We ran PBE0-D3(BJ) on the gas-phase reaction Sn(NMe2)3(OiPr) → Sn(NMe2)2(OiPr) + NMe2 and found that its length of the Sn-N bond to the dissociating ligand before dissociation is 2.019 Å, its total Mayer-Wiberg bond order to the leaving ligand is 0.77, its relaxed bond force constant k_relaxed for the bond that dissociates is 255 N/m, its Q_Bader(L), L = leaving ligand, reactant geometry is -0.53 e and its D_e to unrelaxed fragments is 251 kJ/mol. We ran PBE0-D3(BJ) on the gas-phase reaction SnF4(NCMe) → SnF4 + MeCN (NCMe: acetonitrile) and found that its length of the Sn-N bond to the dissociating ligand before dissociation is 2.299 Å, its total Mayer-Wiberg bond order to the leaving ligand is 0.33, its relaxed bond force constant k_relaxed for the bond that dissociates is 71 N/m, its Q_Bader(L), L = leaving ligand, reactant geometry is 0.11 e and its D_e to unrelaxed fragments is 109 kJ/mol. We ran PBE0-D3(BJ) on the gas-phase reaction Sn(NH2)2(NMe2)2 → Sn(NH2)2(NMe2) + NMe2 and found that its length of the Sn-N bond to the dissociating ligand before dissociation is 2.018 Å, its total Mayer-Wiberg bond order to the leaving ligand is 0.78, its relaxed bond force constant k_relaxed for the bond that dissociates is 266 N/m, its Q_Bader(L), L = leaving ligand, reactant geometry is -0.55 e and its D_e to unrelaxed fragments is 265 kJ/mol.